{"compound": "tetragonal YGe₂NbO₈", "space_group": "I-4m2", "system": "point defect Fe_Ge (site 1 of 2), 1 in every 6 substituted", "method": "PBEsol+SOC", "remark": "doubtful", "net spin magnetisation per cell [Bohr magnetons]": 3.997}
{"compound": "monoclinic Ga₂Cu₂LaMg", "space_group": "C2/m", "system": "point defect Vac_La⁰, 24-atom simulation cell", "method": "DFT (r2SCAN)", "average nearest-neighbor outward relaxation at the defect site [Å]": 0.019, "largest host-atom relaxation distance [Å]": 0.137}
{"compound": "tetragonal SnRu₂La₂Si", "space_group": "P4mm", "method": "DFT (r2SCAN)", "C33 [GPa]": 85.33, "C44 [GPa]": 17.24, "Voigt-Reuss-Hill Poisson ratio ν_VRH": 0.291, "aggregate compressional wave velocity V_P [km s⁻¹]": 3.973, "shear sound speed (polycrystalline) [km s⁻¹]": 2.156, "elastic Debye temperature θ_D [K]": 250.6}
{"compound": "NiSeS", "space_group": "R-3m", "system": "sheet, 1 layer", "method": "HSE06+D3(BJ)", "remark": "doubtful: it includes the strain energy of another functional's geometry", "E_form [eV atom⁻¹]": -0.25}
{"compound": "Zr3Pt2PdZn3", "space_group": "P-62m", "method": "hybrid DFT (HSE06)", "N(E) within ~0.2 eV of E_F [states/eV per atom]": 0.518}
{"compound": "orthorhombic Pt₆MnTi₅", "space_group": "Immm", "system": "(0 0 1) surface, thickness t = 5.9 Å", "method": "r2SCAN+rVV10", "remark": "doubtful: it includes the strain energy of another functional's geometry", "surface formation energy [J m-2]": 2.58}
{"compound": "orthorhombic Y₂BaO₄", "space_group": "Cmcm", "system": "point defect Vac_O⁰ (next to 3 Y), 28-atom simulation cell", "method": "hybrid DFT (HSE06)", "theoretical widest band gap in the vicinity of the Fermi level [eV]": 3.589, "theoretical highest occupied to lowest unoccupied eigenvalue gap [eV]": 0.606, "net spin magnetisation per cell [Bohr magnetons]": 0.000, "largest local magnetic moment (spin contribution) [Bohr magnetons]": 0.000}
{"compound": "MnCa₂Br₆", "system": "point defect Vac_Ca⁰ in a sheet, 27-atom simulation cell", "method": "HSE12s", "theoretical widest band gap in the vicinity of the Fermi level [eV]": 3.314, "theoretical highest occupied to lowest unoccupied eigenvalue gap [eV]": 1.061, "net spin magnetisation per cell [Bohr magnetons]": 13, "largest local magnetic moment (spin contribution) [Bohr magnetons]": 4.617}
{"compound": "BaRhIrSn2", "space_group": "I-4m2", "system": "(100) surface, 6.7 Å film", "method": "DFT (r2SCAN)", "theoretical E_g [eV]": 0.00}
{"compound": "KNaSmTaO5", "space_group": "P4/nmm", "system": "(100) surface, 11.3 Å film", "method": "DFT (PBEsol)", "theoretical E_g [eV]": 0.00}
{"compound": "hexagonal In₃PdIr₂Mg₃", "space_group": "P-62m", "system": "(10-10) surface, thickness t = 13.3 Å", "method": "PET-OMat-S (machine-learned potential)", "surface formation energy [J m-2]": 1.08}
{"compound": "CuHgInTe3", "space_group": "Cm", "method": "DFT (PBEsol)", "remark": "without LO-TO splitting", "highest-frequency Γ mode without LO–TO splitting [1/cm]": 182}
{"compound": "NbV3Cr2Co2", "space_group": "I4mm", "method": "DFT (PBEsol)", "K_0 [GPa]": 224}
{"compound": "monoclinic Cu₂MgSiSe₃Te", "space_group": "Cm", "system": "point defect Ga_Si, 1 in every 4 substituted", "method": "hybrid DFT (HSE06)", "theoretical widest band gap in the vicinity of the Fermi level [eV]": 1.665, "theoretical highest occupied to lowest unoccupied eigenvalue gap [eV]": 0.000}
{"compound": "tetragonal NiHf₄Si", "space_group": "I422", "system": "point defect Vac_Hf⁰, 24-atom simulation cell", "method": "hybrid DFT (HSE06)", "N(E) within ~0.4 eV of E_F [states/eV per atom]": 0.717}
{"compound": "rhombohedral Ga₅CdIn₂Se₆S₂", "space_group": "R3m", "system": "two dopants in close proximity", "method": "rVV10", "theoretical highest occupied to lowest unoccupied eigenvalue gap [eV]": 0.162}
{"compound": "tetragonal Al₂CuNi₂Pt", "space_group": "P4mm", "system": "(1 1 0) surface, thickness t = 4.1 Å", "method": "WC", "N(E) within ~0.2 eV of E_F [states/eV per atom]": 0.718}
{"compound": "orthorhombic GaTa₃C", "space_group": "Cmcm", "method": "hybrid DFT (HSE06)", "N(E) within ~0.4 eV of E_F [states/eV per atom]": 0.293}
{"compound": "W2IrRh", "space_group": "I4/mmm", "system": "(100) surface, 9.7 Å film", "method": "hybrid DFT (HSE06)", "remark": "doubtful: it includes the strain energy of another functional's geometry", "surface formation energy [J m-2]": 3.69}
{"compound": "monoclinic AgRbCsSb", "space_group": "P2₁/m", "system": "point defect Vac_Cs⁰, vs. pure elements, 32 atoms/cell", "method": "vdW-DF2", "remark": "doubtful: it includes the strain energy of another functional's geometry", "energy of formation [eV]": 1.33}
{"compound": "rhombohedral IrLa₂Ca", "space_group": "R-3m", "system": "(11-20) surface, thickness t = 8.3 Å", "method": "optB88-vdW", "work function Φ [eV]": 2.14}
{"compound": "tetragonal RuCrNbTa", "space_group": "P4mm", "system": "(1 1 0) surface, thickness t = 8.7 Å", "method": "DFT (PBEsol)", "surface formation energy [J m-2]": 2.97}
{"compound": "cubic La₃CSb", "space_group": "Pm-3m", "system": "point defect Y_La, 1 in every 24 substituted", "method": "SCAN+rVV10", "N(E) within ~0.4 eV of E_F [states/eV per atom]": 0.665}
{"compound": "rhombohedral Ti₂CAs", "space_group": "R-3m", "system": "(11-20) surface, thickness t = 6.3 Å", "method": "DFT (r2SCAN)", "work function Φ [eV]": 4.20}
{"compound": "LaRuPdSi2", "space_group": "I-4m2", "method": "vdW-DF3-opt1", "N(E) within ~0.4 eV of E_F [states/eV per atom]": 0.564}
{"compound": "orthorhombic TlI₃", "space_group": "Pnma", "system": "(0 0 1) surface, thickness t = 9.6 Å", "method": "DFT (r2SCAN)", "theoretical E_g [eV]": 2.02}
{"compound": "CrB-type NiB", "system": "point defect Br_B, 1 in every 12 substituted", "method": "r2SCAN+rVV10", "substitution energy [eV]": 6.65}
{"compound": "tetragonal BaLi₂GeO₄", "space_group": "I-42m", "system": "(1 0 0) surface, thickness t = 5.4 Å", "method": "r2SCAN+D3(BJ)-ATM", "ionization energy [eV]": 5.67}
{"compound": "hexagonal ScGe₃", "space_group": "P6₃/mmc", "method": "WC", "N(E) within ~0.4 eV of E_F [states/eV per atom]": 0.476}
{"compound": "monoclinic SnSrS₂", "space_group": "Cm", "system": "(0 1 0) surface, thickness t = 5.9 Å", "method": "optB86b-vdW", "ionization energy [eV]": 4.01}
{"compound": "tetragonal HfSrO₃", "system": "point defect Bi_Hf, 1 in every 8 substituted", "method": "BEEF-vdW", "remark": "doubtful: it includes the strain energy of another functional's geometry", "substitution energy [eV]": 8.79}
{"compound": "orthorhombic ZnSiO₃", "space_group": "Ibam", "system": "point defect Nb_Zn, Nb doping level: 12.5%", "method": "DFT (PBEsol)", "lattice constant a [Å]": 9.343, "cell length b [Å]": 10.83, "lattice constant c [Å]": 5.560, "mean dopant-site bond length (CN = 4) [Å]": 2.087, "volumetric strain based on volume per atom [%]": 0.518}